DFT results

## NH2 on the fluorinated rutile TiO2(110) surface carrying 5.2 terminal and 5.2 bridging F atoms per nm², 0.87 intact molecules per nm²
r2SCAN+rVV10 results
remark: the surface is metastable, as it has a lower form
Bader net charge on the adsorbed molecule or its fragments: 0.17 e
shift in the local vacuum level above the surface upon adsorption: -0.84 eV
size of the Hirshfeld-partitioned spin moment on the adsorbed species: 0.93 μ_B

## amorphous In-Ga-Zn oxide (In:Ga:Zn = 1:4:1), O atom (neighbours Ga at 1.85 Å (which has 4 O), Ga at 1.91 Å (5 O), Ga at 2.05 Å (5 O); 2.34 Å from the defect) at an O vacancy (charge +2; the missing O was bonded to 1 In and 2 Ga; nearest metals Ga at 2.1 Å, Ga at 2.3 Å, Ga at 2.5 Å, In at 2.9 Å and Ga at 2.9 Å)
LAK ΔSCF on r2SCAN geometries results
remark: not checked against measurements; a learned potential made the glass; without the cell's charged background, about 0.2 eV higher per unit of positive charge
O 1s XPS binding energy shift vs. the mean over O atoms in the defect-free film: 0.56 eV